DFT results

According to r2SCAN meta-GGA, Al4Ge3P4Si (space group Cm) ((001) plane strained biaxially by +1%) (remark: without LO-TO splitting) has a highest phonon wavenumber at q = 0 (without LO–TO splitting) of 432 1/cm.
According to HSE06 hybrid DFT, BiK2SSe3Y (space group Pm) has a formation energy per atom of -1.43 eV per atom.
According to r2SCAN meta-GGA, BrCaO6Tl (space group P312) (same cell size and shape as CaTlO6I) has a calculated band gap of 1.05 eV.
According to r2SCAN meta-GGA, Lu6Pb3O2 (space group I4/mmm) (on the lattice of La6Pb3O2) has a calculated band gap of 0.00 eV.
According to HSE06 hybrid DFT, CuMnPd2 (space group Fm-3m) has a calculated band gap of 0.00 eV.
According to r2SCAN meta-GGA, La4Cu3Ge (space group Pmm2) has a calculated band gap of 0.00 eV.
At the HSEsol level, FIOPb2 (space group Cmme) shows a calculated band gap of 2.92 eV.
According to HSE06 hybrid DFT, GePt4Si (space group P4mm) (remark: without LO-TO splitting) has a highest phonon wavenumber at q = 0 (without LO–TO splitting) of 463 1/cm.
According to DFT (PBEsol), AlAs4Ga4P (space group R3m) ((0001) plane strained biaxially by -2.25%) has an energy relative to the unstrained structure of 12.20 meV per atom and an average in-plane stress (σxx + σyy)/2 (tensile > 0) of -4.056 GPa.
At the DFT (PBEsol) level, Al2W (space group Cmcm) (1.5 GPa) shows a density of states within about 0.2 eV of the Fermi energy of 0.267 states/eV per atom.
According to DFT (PBEsol), AgBaIn6 (space group P4/mmm) has a bulk elastic modulus of 46 GPa.
At the r2SCAN meta-GGA level, Al3CCo8 (space group P422) (same cell size and shape as W8Al3C) shows a net spin moment of 1.11 Bohr magnetons per atom.
According to HSE06 hybrid DFT, W2IrRh5 (space group Amm2) has a mean atomic volume of 13.9 Å³ per atom.
At the r²SCAN+SOC level, AlB2-type calcium disilicide shows a formation energy per atom of -0.34 eV per atom. When CaSi2 (C12, R-3m) is measured, the formation enthalpy is -151 kJ/mol, or -0.522 eV/atom (298 K).
According to evGW0@r²SCAN, GaIn2N5Y2 (space group R-3m) ((10-10) plane strained biaxially by -0.75%) has a calculated lowest direct band-gap energy E_dir of 2.184 eV.
According to rigid-ion Morse (force field), CaZn3O4 (space group Amm2) has a bulk elastic modulus of 110 GPa.